At the Meep, on r2SCAN+U with the gap of HSE06 level, spinel MnFe2O4 (Fd-3m) (gap: HSE06, wavelength: 264, period: 106, width: 32, height: 160) shows a 264 nm extinction ratio as a wire-grid polarizer of 18.7 dB and a wire-grid polarizer transmittance at 264 nm of 46 %.